Calculated properties

## TaN (P-62m), interstitial C, most stable site, C taken from CH4 with release of H2
RPBE on rescaled r²SCAN geometries results
remark: not checked against measurements; the lowest interstitial has a host atom off its site, which may take a high barrier to reach; in the undisturbed crystal it would dissolve less, bind to vacancies much more strongly and perhaps move faster
solution energy (without zero-point energy): 3.29 eV
solution energy (with zero-point energy from r2SCAN): 2.77 eV

## the aqueous conversion of [Ni(C6H4O2)2(H2O)2]²⁻ (octahedral, triplet, ligand bound by 4 phenolic O) to [Ni(C6H4O2)2]²⁻ (square planar, singlet, ligand bound by 4 phenolic O), balanced by liquid water; ligand, in any protonation state: catecholate
ωB97M-V/SMD//B3LYP-D4 with 12 explicit outer waters and a learned potential's vibrations results
remark: not checked against measurements; unsure by about 10 kJ/mol
standard Gibbs energy change at 25 °C: 60.0 kJ/mol

## otherwise H-covered 4H-SiC(11-20), band of the bend of SiH bonded to three C (mixed with the Si-C stretch of C bonded to four Si; the highest in wavenumber of 3 such; one mode per cell) at the reacting site after the step SiH4(g) → SiH3* + H* (at two bonded surface atoms (bare Si and bare C)), 1.1 nm² cell
GGA-PBEsol results
remark: not checked against measurements; the product may have lower forms; rough, from few k-points
infrared intensity (per cell, summed over both in-plane directions): 43 km/mol

## orthorhombic Hf0.5Zr0.5O2 (space group Pbca, antipolar), coherent with the (101) plane of the polar phase at -2% biaxial strain, in its own most stable orientation, one SQS supercell (Hf16Zr16O64)
r²SCAN+rVV10 results
remark: not checked against measurements
shortest edge of the pseudocubic cell: 4.939 Å
middle edge of the pseudocubic cell: 5.051 Å
longest edge of the pseudocubic cell: 5.233 Å